rhombohedral ZrFe₃ (10-11) in R-3m; r²SCAN; surface energy 2.40 J/m2
cubic Laves phase PrPt₂; r²SCAN; bulk modulus 164 GPa
cubic LiScC (111) in F-43m; r²SCAN (remark: may be polar); surface energy 1.51 J/m2
tetragonal Ta₄WReB₄ (201) in P4/m; r²SCAN; surface energy 3.30 J/m2